CH3CHCHC(CH3)O adsorbed on Al-terminated NiAl(100) by RPBE//rev-vdW-DF2 (remark: the same calculation in rev-vdW-DF2 missed its lab check on binding energies) => ΔG_ads (harmonic approximation, 200 °C, 10 Pa) -0.63 eV, ΔG_ads (harmonic approximation, 300 °C, 10 Pa) -0.33 eV, ΔG_ads (harmonic approximation, 400 °C, 10 Pa) -0.03 eV
AlH2I adsorbed on the Al/Cu-terminated (001) surface of η2-CuAl, indexed with b < c < a by RPBE//rev-vdW-DF2 (remark: the same calculation in rev-vdW-DF2 missed its lab check on binding energies) => ΔG_ads (harmonic approximation, 200 °C, 10 Pa) -0.33 eV, ΔG_ads (harmonic approximation, 300 °C, 10 Pa) -0.06 eV, ΔG_ads (harmonic approximation, 400 °C, 10 Pa) 0.20 eV
AlH2(MeCp) adsorbed on Al-terminated D023-ZrAl3(110) by RPBE//rev-vdW-DF2 (remark: the same calculation in rev-vdW-DF2 missed its lab check on binding energies) => ΔG_ads (harmonic approximation, 200 °C, 10 Pa) -0.09 eV, ΔG_ads (harmonic approximation, 300 °C, 10 Pa) 0.20 eV, ΔG_ads (harmonic approximation, 400 °C, 10 Pa) 0.50 eV
Al(C2H5)2(EtCp) adsorbed on Al/Ru-terminated RuAl(110) by rev-vdW-DF2 (remark: this method missed its lab check on binding energies; an adsorbate's ring lies on the surface, and has nearly left its metal) => ΔG_ads (harmonic approximation, 200 °C, 10 Pa) -1.69 eV, ΔG_ads (harmonic approximation, 300 °C, 10 Pa) -1.33 eV, ΔG_ads (harmonic approximation, 400 °C, 10 Pa) -0.97 eV